Simulation summary

Crystal & Symmetry & Functional & Net moment [μB/atom] \\
\hline
tetragonal LiRa$_{2}$(BO$_{3}$)F$_{2}$ & P-42$_{1}$m, no. 113 & r²SCAN & 0.00 \\
Hg2O & P-1 & rVV10 & 0.00 \\
wurtzite CoO & P6$_{3}$mc, no. 186 & r2SCAN+U & 0.00 \\
hexagonal Nb$_{3}$N$_{4}$ & P6$_{3}$/m, no. 176 & r²SCAN & 0.00 \\